First-principles data

Calculations on Sr2MnTcO6 (R-3) with r2SCAN yield an energy of formation of -2.51 eV/atom. Calculations on KMn3O6 (P2/m) with r²SCAN+U yield an energy of formation of -1.91 eV/atom. With PBE, we obtain for Ba2HgBi2 (Ibam) an energy of formation of -0.75 eV/atom. Calculations on Cs2MnPdCl6 (I4/mmm) with PBE+U yield an energy of formation of -1.57 eV/atom. Calculations on YGaGeO5 (Pbam) (no spin) with r2SCAN yield an energy of formation of -2.62 eV/atom. With r2SCAN, we obtain for AgCuF3 (I4/mcm) an energy of formation of -1.55 eV/atom. With PBEsol, we obtain for NiPt3 (I4/mmm) an energy of formation of -0.04 eV/atom. Calculations on InSiTe3 (R-3) with HSE06+D3 yield an energy of formation of -0.28 eV/atom. With r2SCAN, we obtain for KTlAlF5 (Amm2) an energy of formation of -3.17 eV/atom. Calculations on KFeOF2 (Cm) with r²SCAN+U yield an energy of formation of -2.48 eV/atom. With r²SCAN+U, we obtain for Rb3CoF6 (C2/m) an energy of formation of -2.71 eV/atom. Calculations on CsAu (P6_3/mmc) with PBE yield an energy of formation of -0.29 eV/atom. With r2SCAN, we obtain for Na3CuFeO4 (C222_1) an energy of formation of -1.41 eV/atom. Calculations on Sr2CuF6 (P2_1) with PBEsol yield an energy of formation of -3.12 eV/atom. Calculations on BaF2 (P4/nmm) with PBE yield an energy of formation of -3.82 eV/atom. In the lab, BaF2 (fluorite type, Fm-3m) shows a formation enthalpy of -287 kcal/mol, or -4.149 eV/atom (298 K). With HSE06, we obtain for PbHfF6 (Fm-3m) an energy of formation of -3.40 eV/atom. Calculations on ThPt2 (Pnma) with PBE yield an energy of formation of -1.11 eV/atom. With r²SCAN+U, we obtain for Sr2Co2O5 (Amm2) an energy of formation of -2.08 eV/atom. Calculations on K2MnTiS4 (C2) with PBE yield an energy of formation of -1.19 eV/atom. Calculations on Rb3CrMn2P3 (C2/m) with r²SCAN+rVV10 yield an energy of formation of -0.57 eV/atom. Calculations on FrCsPdBr4 (Pmmm) with r²SCAN+rVV10 yield an energy of formation of -1.34 eV/atom. With r²SCANh, we obtain for ThNH (R-3m) an energy of formation of -1.48 eV/atom. With PBE, we obtain for CeTa2B6 (Immm) an energy of formation of -0.59 eV/atom. Calculations on KMnVO4 (I-4) with r²SCAN+U yield an energy of formation of -2.31 eV/atom. Calculations on CuB2C8N8 (C2/m) with r²SCAN+rVV10 yield an energy of formation of 0.32 eV/atom. Calculations on Hf3Ir2Pt13Sn2 (P4/mmm) with PBE yield an energy of formation of -0.74 eV/atom. With r²SCAN+rVV10, we obtain for RbCl3 (P4/mmm) an energy of formation of -1.20 eV/atom. With PBE, we obtain for VFe5Si2 (P4/mmm) an energy of formation of -0.41 eV/atom. With r²SCAN+rVV10, we obtain for Ta2VS6 (Cm) an energy of formation of -1.17 eV/atom. Calculations on LaZrGe (I4/mmm) (no spin) with r2SCAN yield an energy of formation of -0.72 eV/atom. With r2SCAN, we obtain for CaAlO(BO3) (Ccc2) an energy of formation of -3.14 eV/atom. Calculations on Mg3Ni4O8 (R-3m) with r2SCAN yield an energy of formation of -1.87 eV/atom.